First-principles data

Q: What does anisotropic Eliashberg theory in PBEsol give for LuSn2 (Cmcm)?
A: The superconducting temperature by anisotropic Eliashberg theory is 0.3 K.

Task: estimate the anisotropic Eliashberg theory in PBEsol result for Pt5AlP (#123).
Answer: superconducting temperature by anisotropic Eliashberg theory 0.0 K

Task: estimate the anisotropic Eliashberg theory in PBEsol result for C15 Laves phase BaPd2 (Fd-3m).
Answer: superconducting temperature by anisotropic Eliashberg theory 0.0 K

Task: estimate the anisotropic Eliashberg theory in PBEsol result for Au2InPb3 (#115).
Answer: superconducting temperature by anisotropic Eliashberg theory 1.6 K

Task: estimate the anisotropic Eliashberg theory in PBEsol result for ZrSiS (#129).
Answer: superconducting temperature by anisotropic Eliashberg theory 0.0 K

Task: estimate the anisotropic Eliashberg theory in PBEsol result for Li2Ca (#227).
Answer: superconducting temperature by anisotropic Eliashberg theory 0.0 K

Task: estimate the anisotropic Eliashberg theory in PBEsol result for WRe2B (Cmcm).
Answer: superconducting temperature by anisotropic Eliashberg theory 1.0 K

Task: estimate the anisotropic Eliashberg theory in PBEsol result for Y4GeS3 (#166).
Answer: superconducting temperature by anisotropic Eliashberg theory 0.1 K

Q: What does anisotropic Eliashberg theory in PBEsol give for Ti2TlC (#194)?
A: The superconducting temperature by anisotropic Eliashberg theory is 0.0 K.

Q: What does anisotropic Eliashberg theory in PBEsol give for LiC (#63)?
A: The superconducting temperature by anisotropic Eliashberg theory is 10.2 K.

Q: What does anisotropic Eliashberg theory in PBEsol give for Pt2Ge (I4/mmm)?
A: The superconducting temperature by anisotropic Eliashberg theory is 0.2 K.

Q: What does anisotropic Eliashberg theory in PBEsol give for Nb6PtCd (#200)?
A: The superconducting temperature by anisotropic Eliashberg theory is 15.7 K.

Task: estimate the anisotropic Eliashberg theory in PBEsol result for YbSn3 (Pm-3m).
Answer: superconducting temperature by anisotropic Eliashberg theory 0.0 K

When BiPdTe (P213) is measured, the superconducting temperature is 1.2 K (cobaltite type, approximate).
Q: What does anisotropic Eliashberg theory in PBEsol give for michenerite (BiPdTe)?
A: The superconducting temperature by anisotropic Eliashberg theory is 0.2 K.

Q: What does anisotropic Eliashberg theory in PBEsol give for 1T-PdSe2?
A: The superconducting temperature by anisotropic Eliashberg theory is 0.4 K.

Q: What does anisotropic Eliashberg theory in PBEsol give for 1T-ZrTe2 (P-3m1)?
A: The superconducting temperature by anisotropic Eliashberg theory is 0.3 K.

Task: estimate the anisotropic Eliashberg theory in PBEsol result for Ba3Au (#164).
Answer: superconducting temperature by anisotropic Eliashberg theory 0.1 K

Task: estimate the anisotropic Eliashberg theory in PBEsol result for YCuSn (#186).
Answer: superconducting temperature by anisotropic Eliashberg theory 0.0 K

Q: What does anisotropic Eliashberg theory in PBEsol give for LaRuBN (P4/nmm)?
A: The superconducting temperature by anisotropic Eliashberg theory is 8.6 K.

When InPb (phase not stated) is measured, the superconducting temperature is 6.65 K.
Q: What does anisotropic Eliashberg theory in PBEsol give for InPb (#166)?
A: The superconducting temperature by anisotropic Eliashberg theory is 4.3 K.

Task: estimate the anisotropic Eliashberg theory in PBEsol result for Ti5Tc2Zn (P4/mmm).
Answer: superconducting temperature by anisotropic Eliashberg theory 6.6 K

Q: What does anisotropic Eliashberg theory in PBEsol give for ZrTe4 (#124)?
A: The superconducting temperature by anisotropic Eliashberg theory is 0.3 K.

Task: estimate the anisotropic Eliashberg theory in PBEsol result for La3AlCl3 (#221).
Answer: superconducting temperature by anisotropic Eliashberg theory 0.0 K

Task: estimate the anisotropic Eliashberg theory in PBEsol result for Li3Ga4 (#160).
Answer: superconducting temperature by anisotropic Eliashberg theory 0.2 K